Calculated properties

1. CoCu2Al (R3m): EAM (force field) GH 28.86 GPa, polycrystalline Young's modulus (Hill) 78.00 GPa, elastic modulus C11 135.9 GPa, elastic modulus C12 65.35 GPa, elastic modulus C13 54.05 GPa, elastic modulus C33 171.4 GPa
2. RbNaMg2F6 (P4/mmm): DFT (PBEsol) density ρ 3.577 g/cm3, average nearest-neighbor distance ⟨dNN⟩ 2.137 angstrom, cell length a 3.978 angstrom, lattice parameter c 7.951 angstrom, mean bond length between the Na site and its 12 nearest neighbours 2.769 angstrom
3. Ga3Ta2 (P4/m): DFT (PBEsol) atomic volume 15.9 Å^3/atom
4. Hg2TeS (R-3m): DFT (PBEsol) atomic volume 23.7 Å^3/atom
5. zinc-blende SiGe: GW (G₀W₀@PBE) calculated Eg (direct) 2.549 eV
6. TaZrS4 (P-6m2), on the lattice of TaMoS4: PBE+D3(BJ) average DOS within approximately ±0.2 eV of the Fermi level 0.410 states/eV per atom
7. VTiO4 (P21/c), -0.8% [100] uniaxial strain: DFT (PBE) atomic volume 10.3 Å^3/atom
8. Pd2LaGe2 (I4/mmm), -4.5% [001] uniaxial strain: DFT (r2SCAN) average DOS within approximately ±0.2 eV of the Fermi level 0.451 states/eV per atom, strain energy per atom 12.40 meV per atom, σ_uniaxial (tensile > 0) -4.395 GPa
9. hexagonal antiperovskite Ba3NaN, -3% equibiaxial strain in (10-10): PET-OMat-S (machine-learned potential) strain energy per atom 7.092 meV per atom, mean biaxial stress (tension positive) -0.943 GPa
10. TiSnSr2O6 (P4/mmm): rigid-ion Morse (force field) atomic volume 12.8 Å^3/atom
11. HfWTi2O8 (Cm), +4.5% uniaxial strain along [010], other dimensions held: DFT-LDA average DOS within approximately ±0.4 eV of the Fermi level 0.324 states/eV per atom, strain energy per atom 28.52 meV per atom, σ_uniaxial (tensile > 0) 15.48 GPa
12. MoS2, sheet, +3% uniaxial strain along the shortest lattice vector: non-SCC DFTB+LJ (tight binding) (remark: without LO-TO splitting) highest Γ-point phonon frequency 717 cm^-1